Simulation summary

At the WC level, tetragonal Fe$_2$Ca$_3$O$_5$Br$_2$ (I4/mmm) (in the unit cell of Ca$_3$Fe$_2$O$_5$Cl$_2$) shows an electronic density of states near the Fermi level (within about 0.4 eV) of 0.327 states/eV per atom, a spin polarization near the Fermi level of -21.95 % and a highest spin magnetic moment among all atomic sites of 3.247 μB.